Compound; Case; Method; Remark; Result
interstitial H in non-crystalline Ga-Zn oxide of metal ratio Ga:Zn = 1:1; 162-atom supercell, sample 7; r²SCAN + transition-state theory; "a learned potential made the glass; the activation energy is too high, to judge by measurements"; "log₁₀ D_eff (cm² s⁻¹) at 100 °C, accounting for trapping in charge state -1, with the Fermi level at the conduction-band minimum -17.4; log₁₀ D_eff (cm² s⁻¹) at 200 °C, accounting for trapping in charge state -1, with the Fermi level at the conduction-band minimum -14.1; log₁₀ D_eff (cm² s⁻¹) at 300 °C, accounting for trapping in charge state -1, with the Fermi level at the conduction-band minimum -12.0; log₁₀ D_eff (cm² s⁻¹) at 400 °C, accounting for trapping in charge state -1, with the Fermi level at the conduction-band minimum -10.5"
interstitial H in amorphous In-Ga-Zn oxide (In:Ga:Zn = 1:2:1); mean over samples; HISS + transition-state theory with r²SCAN prefactors; "a learned potential made the glass; the activation energy is too high, to judge by measurements"; "lg(D / cm² s⁻¹) at 100 °C for q = +1 -18.3; lg(D / cm² s⁻¹) at 200 °C for q = +1 -14.8; lg(D / cm² s⁻¹) at 300 °C for q = +1 -12.5; lg(D / cm² s⁻¹) at 400 °C for q = +1 -10.9"
H at an interstitial site in amorphous In-Ga-Zn oxide (In:Ga:Zn = 2:1:2 at. ratio); mean across samples; HSE06 + transition-state theory with r²SCAN prefactors; "a learned potential made the glass; the activation energy is too high, to judge by measurements"; lg(D / cm² s⁻¹) at 100 °C for q = +1 -18.0
H at an interstitial site in a-SnO2; mean across samples; HISS + transition-state theory with r²SCAN prefactors; "a learned potential made the glass; the activation energy is too high, to judge by measurements on In-Ga-Zn oxides"; "log₁₀ D_eff (cm² s⁻¹) at 100 °C, accounting for trapping in charge state -1, with the Fermi level at the conduction-band minimum -19.8; log₁₀ D_eff (cm² s⁻¹) at 200 °C, accounting for trapping in charge state -1, with the Fermi level at the conduction-band minimum -16.0; log₁₀ D_eff (cm² s⁻¹) at 300 °C, accounting for trapping in charge state -1, with the Fermi level at the conduction-band minimum -13.5; log₁₀ D_eff (cm² s⁻¹) at 400 °C, accounting for trapping in charge state -1, with the Fermi level at the conduction-band minimum -11.8"